formula	symmetry	system	theory	result	lab value
RbBaAs	No. 189	-	MS-B86bl	hole effective mass m_h* harmonically averaged over directions 0.393 mₑ	-
wurtzite ZnTe	No. 186	-2.4% biaxial strain in the (10-10) plane	DFT (PBEsol)	hole effective mass m_h* harmonically averaged over directions 0.238 mₑ; total energy per atom referenced to zero strain 10.21 meV atom⁻¹; mean in-plane stress (negative in compression) -2.390 GPa	unstrained ZnTe (phase not stated): hole mass 0.6 m_e (weighted average)